formula & space group & theory & remark & result \\
\hline
rhombohedral Nb$_2$Ti$_2$C$_3$ (niobium titanium carbide) & R3m & hybrid DFT (HSE06) & doubtful: it includes the strain energy of another functional's geometry & formation energy -0.8 eV/atom \\
rhombohedral Hf$_2$TiS$_6$ (hafnium titanium sulfide) & R$\bar{3}$ & HSE06+D3(BJ) & - & calculated electronic band gap 1.1 eV \\